| Formula | System | Theory | Remark | Result |
|---|---|---|---|---|
| V_C near the nitrided SiO₂/4H-SiC interface on the polar faces | 0.8 Å into the 4H-SiC from interface 2, the C face, (000-1), of 4H-SiC against nitrided SiO2, at a site bonded to 1 O + 3 Si | TASK | one site in one model; a metastable level in HSE06; the same calculation in HSE06 missed its lab check | thermodynamic charge-state transition energy (+1/0) measured from the valence band top of 4H-SiC 0.50 eV |
| Cr adatom on Rh(110) | - | PBEsol | - | shortest adatom–Rh bond length at the global-minimum site 2.41 Å; height above the topmost atom of the clean surface at the most stable adsorption site 1.16 Å; Bader charge in the most favourable adsorption site 0.70 e; absolute Hirshfeld spin moment of the adatom at its most stable site 3.05 μB |